DFT results

Task: estimate the HSE06 result for the Fᵢ–Mn_Ga center in GaN (charge +2, spin 1/2, about Cs symmetry, nucleus: Ga with 4 N at 1.93 to 2.04 Å, 3.24 Å from the atom with the most spin, mean of 2 alike) (remark: may be spin-contaminated).
Answer: quadrupole coupling eQVzz/h of ⁶⁹Ga 27.3 MHz, field-gradient asymmetry η 0.25, net spin on the atom (in its Voronoi cell) 0.004 electrons, net s spin on the atom (in its PAW sphere) 0.003 electrons, net p spin on the atom (in its PAW sphere) 0.002 electrons and net d spin on the atom (in its PAW sphere) -0.001 electrons

Task: estimate the HSE06 result for the Sn_Ga–Li_Ga center in β-Ga₂O₃ [C2/m, #12] (charge 0, spin 1/2, on the Ga site with 6 O at a mean 2.00 Å and the Ga site with 6 O at a mean 2.00 Å, about C1 symmetry, nucleus: Ga with 4 O at 1.80 to 1.88 Å, 3.31 Å from the atom with the most spin).
Answer: quadrupole coupling eQVzz/h of ⁶⁹Ga 19.9 MHz, field-gradient asymmetry η 0.57, net spin on the atom (in its Voronoi cell) -0.002 electrons and net p spin on the atom (in its PAW sphere) -0.001 electrons